Formula & Symmetry & Case & Theory & Remark & Result \\
\hline
BH$_{2}$_ads on molybdenum (110) & - & - & optB88-vdW//rev-vdW-DF2 & the same calculation in rev-vdW-DF2 missed its lab check & ΔE$_{f}$ [BH$_{3}$(g)/H$_{2}$(g) reference] -2.31 eV \\
Al adatom on free-standing monolayer InSe & - & - & HSE06 & the same atoms are lower as another defect; a carrier spreads over the cell; such sites, shapes and spins missed their lab check & spin magnetic moment per supercell, charge state 0 1 Bohr magnetons; nearest-neighbour Al–Se distance in charge state 0 2.91 Å; vertical distance of Al above the outermost atomic plane, charge 0 1.84 Å; net atomic charge of Al from Bader analysis, charge state 0 0.77 e \\
the reaction Ti(CH2)* → Ti* + CH2* on Si-terminated C54-TiSi2(111) & - & - & harmonic transition-state theory on RPBE//rev-vdW-DF2 & the saddle has no imaginary mode on a rigid slab & 200 °C forward rate constant, log10(k/s⁻¹) 4.0; 300 °C forward rate constant, log10(k/s⁻¹) 5.5; 400 °C forward rate constant, log10(k/s⁻¹) 6.6; log10 of the reverse rate constant in s⁻¹ at 300 °C, per site at unit coverages 8.0 \\
W2C & P-31m & Ru migration by the vacancy mechanism, on W's site, paired with a vacancy of W & r²SCAN & - & net Bader charge of the Ru atom in the transition state -0.06 e; local magnetic moment on Ru in the transition state 0.0 Bohr magnetons; relaxation volume ΔV$_{rel}$ at the transition state -4.4 Å³; shortest Ru-C interatomic distance at the saddle point 2.07 Å; shortest Ru-W interatomic distance at the saddle point 2.58 Å \\
orthorhombic Hf$_{0.5}$Zr$_{0.5}$O$_{2}$ (space group Pbca, antipolar) & - & clamped to the polar phase's (001) plane at +1% biaxial strain, in its own lowest orientation, one quasi-random Hf16Zr16O64 cell & LDA & not checked against measurements & total energy difference with respect to the Pca2_1 ferroelectric film -19.1 meV per formula unit \\
gallium nitride & - & point defect O$_{i}$, charge -2, no free-carrier scattering, averaged over directions & HSE06 (partly with r2SCAN force constants) + T-matrix and Boltzmann transport & the same calculation in r2SCAN missed its lab check on dopants that give free carriers; the defect's scattering is probably a little low & defect concentration giving Δκ$_{L}$/κ$_{L}$,0 = −10% at 300 K 5.2e+18 per cm³; defect concentration giving Δκ$_{L}$/κ$_{L}$,0 = −50% at 300 K 6.7e+19 per cm³ \\
OH-terminated α-Al$_{2}$O$_{3}$(0001) with 15.3 bridging OH nm⁻² & - & band of the rock of CH3 bonded to Si (mixed with the antisymmetric Si-C stretch of CH3 bonded to Si; the lower in wavenumber of 2 such; one mode per cell) at the reacting site after the step O-H* + SiMe2(NMe2)2 → O-SiMe2(NMe2)* + HNMe2, 1.4 nm² cell & GGA-PBEsol & such values missed their lab check in r2SCAN+rVV10; the product may have lower forms & harmonic frequency 644 cm-1 \\
single Nb-for-Co substitution 0.7 Å under the terminating Si plane of CoSi$_{2}$(111) & - & - & rev-vdW-DF2 & this method missed its lab check on pure metals; the thin clean slab is slightly more stable with its upper planes slid & E$_{f}$(Nb_Co) vs. solid Nb and FM bulk Co 1.34 eV; energy change on moving the impurity to this site from an equivalent site 3.8 Å below the surface -0.75 eV \\
gaseous WF5I & - & - & PBE0-D3(BJ) & - & permanent dipole moment 1.68 D; E(HOMO) -8.80 eV; computed energy difference between the LUMO and the HOMO 4.07 eV; zero-point vibrational energy 32.9 kJ/mol; standard entropy S° at 298 K 398 J/(mol K); harmonic wavenumber of the most intense infrared absorption 702 cm-1 \\
gas-phase dissociation SiCpF2⁻ (rearranged) → SiF2 + Cp⁻ & - & - & ωB97M-V//ωB97X-D3(BJ) & not checked against measurements & dissociation energy at 0 K 1.40 eV \\
N_O defect in a-In-Ga-Zn-O with a cation ratio of In:Ga:Zn = 2:1:3 & - & at an O site originally bonded to Ga at 1.86 Å, Zn at 1.95 Å, Ga at 1.95 Å & HSE06 (relaxed in HSE06) & a learned potential made the glass; not checked against measurements, and a related check on crystals missed; one site in one model; the glass itself moved as HSE06 relaxed it & transition level (+/-) above E$_{v}$ 1.51 eV \\
electron-induced dipolar dissociation of gaseous SiHBr$_{2}$ into Br⁻ and SiHBr⁺ & - & - & PBE0-D3(BJ)//ωB97X-D3(BJ) & not checked against measurements & E$_{th}$ (thermochemical, 0 K) 8.45 eV \\
gaseous Cu(nacnac)(NH3) & - & name: ammine(N,N'-dimethyl-2,4-pentanediiminato)copper & r2SCAN-D4//ωB97X-D3(BJ) & not checked against measurements; the ion is at best metastable & VDE of the anionic complex of weakly interacting fragments 0.58 eV \\
F_i in a-In-Ga-Zn-O (In:Ga:Zn = 5:1:6) & - & at a site where it rests at charge -1 as a fluoride ion, with F bonded to Zn at 2.06 Å, Zn at 2.10 Å, Fermi level at the conduction band minimum, against ½F2 & HSE06 & a learned potential made the glass; not checked against measurements; one site in one model & defect formation energy E^f[X^q] for q = -1 -2.79 eV \\
nitrogen in-diffusion at Rh(111) & - & the most weakly bound atom of an adsorbed layer of 5.3 N atoms/nm² (3 per cell), with the others left on the surface, from its most stable site on the surface to that up to 2.15 Å deep & RPBE on rescaled rev-vdW-DF2 geometries & not checked against measurements & overall energy barrier without zero-point correction 1.91 eV \\
SiO$_{2}$/Si$_{0.75}$Ge$_{0.25}$(110) strained to Si & - & O atom (bonded to 2 Si at 1.61 to 1.71 Å with an angle of 130°; 2.7 Å from the defect's centre; 1.4 Å into the amorphous SiO2 from the interface) at interstitial H (charge -1; at the interface) in a stack & PBEsol ΔSCF on HSE06 geometries & atoms' shifts narrowly missed their lab check; one small model of the interface & ΔE$_{B}$(O 1s) referenced to the average line position inside the a-SiO$_{2}$ layer without the defect -1.69 eV; O 1s initial-state shift with respect to the average binding energy in the interior of the amorphous SiO$_{2}$ without the defect -0.71 eV; O 1s final-state shift, referenced to the mean peak position in the interior of the pristine amorphous SiO$_{2}$ -0.98 eV \\
V/N co-substituted polar orthorhombic HfO$_{2}$, V at 3.12% of the cation sublattice and N at 1.56% of the anion sublattice & - & stress-free, one quasi-random Hf31VO63N cell, single domain, axis 1 the long one and 3 along the polarization as counted from fluorite & LDA & not checked against measurements & second-order elastic constant C44 94 GPa; second-order elastic constant C55 95 GPa; second-order elastic constant C66 139 GPa \\
aqueous cleavage of the Ga-N bond of Ga(OH)2(H2O)-NHGa(OH)2(H2O) (a cluster model of GaN) by H2O2 (keeping its O-O bond) & - & 3 further explicit waters, etchant at 1 mol/L, a path on which the metal first binds the new group & PBE0-D3(BJ)/SMD//B3LYP-D4 & this method missed its lab check; includes the metal's uptake of water; the metal may hold too few waters; forms with a further bridge, which can be much lower, were left out & free energy of the pre-reaction complex with respect to the isolated reactants at 25 °C -14.7 kJ/mol; Gibbs energy of activation for TS1 measured from the separated reactants (Ga-O formation and H transfer, 25 °C) 28.0 kJ/mol; G$_{rel}$ of the intermediate after coordination of a new non-water ligand to the metal and before bond cleavage (25 °C, reference: separated reactants) -7.8 kJ/mol; free energy of the second transition state (Ga–N bond breaking) relative to the isolated reactants at 25 °C 62.7 kJ/mol; Gibbs free energy change from the separated reactants to the product complex at 25 °C -16.9 kJ/mol \\
amorphous Al$_{2}$O$_{3}$ on cubic bixbyite In$_{2}$O$_{3}$(001) & - & Al atom (bonded to 4 O at 1.75 to 1.81 Å; 2.1 Å from the defect's centre; 2.0 Å into the amorphous Al2O3 from the interface) at an O vacancy (charge +2; 1.2 Å into the amorphous Al2O3 from the interface) in a stack & HSE06 & one small model of the interface & ground-state IAO charge of Al 1.37 e \\
the gas-phase dissociative electron attachment e⁻ + CrOF2 → CrOF⁻ + F & - & - & B2GP-PLYP-D3(BJ)//ωB97X-D3(BJ) & not checked against measurements; spin-contaminated & E$_{th}$ (thermochemical, 0 K) 3.14 eV \\
Ta2Te3 & C2/m & r2SCAN structure, axes b < c < a & PBEsol + Boltzmann transport with a constant mean free path & the same calculation in r2SCAN missed its lab check; without dispersion, so weakly bound layers or chains may lie too far apart; so anisotropic that a polycrystal's value can lie far from the mean & orientation-averaged normal Hall coefficient at 295 K (low field, negative for n-type conduction) -11.7 ×10⁻¹⁰ m³/C \\
reaction Ir(hfac)(CO)2* → Ir(hfac)(CO)* + CO* on Ir(211) & - & hfac: hexafluoroacetylacetonate & harmonic transition-state theory on optB88-vdW//rev-vdW-DF2 & the same calculation in rev-vdW-DF2 missed its lab check on barriers & 200 °C forward rate constant, log10(k/s⁻¹) 12.8; 300 °C forward rate constant, log10(k/s⁻¹) 12.8; 400 °C forward rate constant, log10(k/s⁻¹) 12.8; log10 of the reverse rate constant in s⁻¹ at 300 °C, per site at unit coverages 6.3; log10 of the fraction of gas-phase collisions with the surface that lead to reaction at 300 °C 0.0 \\
CH3CH(CH3)NC(CH3)NC(CH)CH3 adsorbed on Co/Si-terminated CoSi(100) & - & - & rev-vdW-DF2 & - & closest C(ads)–Si(surf) contact 1.87 Å; closest C(ads)–Co(surf) contact 2.02 Å; closest N(ads)–Si(surf) contact 1.96 Å; closest N(ads)–Co(surf) contact 1.97 Å; maximum C-C bond length within the adsorbate 1.53 Å; maximum C-N bond length within the adsorbate 1.52 Å \\
dissociative ionization of gas-phase GeCl(NH$_{2}$)$_{2}$ by electron impact to give Ge(NH$_{2}$)$_{2}$⁺ + Cl + 2e⁻ & - & - & PBE0-D3(BJ)//ωB97X-D3(BJ) & not checked against measurements & E$_{th}$ (thermochemical, 0 K) 10.68 eV \\
the aqueous cleavage of the Si-Cl bond of SiH(SiH3)2-Cl (a cluster model of silicon after a halogen's etch) by acid hydrolysis with H3O⁺ & - & 3 further explicit waters, etchant at 1 mol/L, direct path with no adduct & ωB97M-V/C-PCM//B3LYP-D4 & this method missed its lab check; probably too high, as the hydronium must stay beside the bond & Gibbs energy of activation at 25 °C taken as the largest increase from the reactants or any preceding minimum 110.9 kJ/mol; lg(k/s⁻¹) per bond from Eyring theory at 25 °C and c(etchant) = 1 mol/L -6.6 \\
clean Ge(001)-2×1 & - & reaction GeH4(g) → GeH3* + H* (dissociative adsorption) at neighbouring atoms of two dimers in one row (bare Ge and bare Ge), 2.56 nm² cell & HSE06-D3(BJ)//r2SCAN+rVV10 & r2SCAN+rVV10 missed its lab check on barriers & activation barrier from the adsorbed state 0.73 eV; relative energy of the transition state (zero = separated reactants) 0.24 eV; reverse reaction barrier 1.73 eV; max(E$_{j}$ − E$_{i}$) over all states i and later states j of the reaction path 0.73 eV \\
a 4-atom In cluster on bare monoclinic HfO2(-111) & - & lowest form found, unreacted with the surface & GGA-PBEsol & the same calculation in r2SCAN+rVV10 missed its lab check & E$_{b}$ = [n E$_{adatom}$/slab − E$_{cluster}$/slab − (n − 1) E$_{slab}$]/n 0.53 eV; adatom detachment energy (one atom, final state an isolated adatom) 0.74 eV; mean adsorption energy per atom relative to free atoms (positive = exothermic) 1.94 eV; E$_{frag}$ (2 + 2 atoms, fragments adsorbed) 0.84 eV \\
[SeO$_{2}$(OH)$_{2}$] in aqueous solution & - & tetrahedral, singlet & B3LYP-D4/C-PCM with 12 explicit outer waters & a structure keeps a stray imaginary mode; a species often fell apart among outer waters & average Se=O bond length 1.625 Å; d$_{avg}$(Se–OH) 1.711 Å; number of hydrogen bonds donated to outer-sphere water molecules 2; number of hydrogen bonds accepted from outer-sphere water molecules 3 \\
hexagonal La$_{2}$O$_{3}$(0001) surface with a hydroxyl density of 10.0 OH/nm² & - & full inhibitor layer of (dimethylamino)trimethylsilane (bound by SiMe3(NMe2) + H* → SiC3H9* + C2H7N), 1.20 nm² cell, 2.5 molecules per nm² & rev-vdW-DF2//r2SCAN+rVV10 & r2SCAN+rVV10 missed its lab check on layers' densities and losses; the slab has a lower form; this layer may not form & layer-averaged reaction energy per molecule -1.03 eV; reaction energy for reinstating the most weakly bound molecule in the layer -1.07 eV \\
aqueous conversion of [Ba(C3H2O4)(H2O)6] (distorted dodecahedral, singlet, ligand bound by 2 carboxyl O) to [Ba(C3H2O4)(H2O)6] (capped square antiprismatic, singlet, ligand bound by 3 carboxyl O) & - & ligand, in any protonation state: malonate & ωB97M-V/SMD//B3LYP-D4 with no outer waters & not checked against measurements & standard Gibbs energy change at 25 °C 8.0 kJ/mol \\
diffusion of the Si vacancy along the Σ3 (111)[1-10] symmetric tilt grain boundary in fluorite NiSi2 & - & - & RPBE & not checked against measurements & point-defect segregation energy from bulk NiSi$_{2}$ (negative if exothermic) 0.62 eV \\
Ga2O3 & C2/m & β-gallia-type structure, axes b < c < a, β = 104°, in shear on (100) along [010], other stresses relaxed & r²SCAN & past the first instability in r2SCAN & shear stress (true) at 15.8% applied shear strain 14.5 GPa \\